First-principles data

At the SevenNet-l3i5 (machine-learned potential) level, a neutral vacancy on the Sn sublattice (site 5 of 5) in ordered Sn0.3125Ge0.5625Si0.125 (space group Cm) (48-atom cell, chemical potentials of the pure elements) shows a formation energy of 1.40 eV.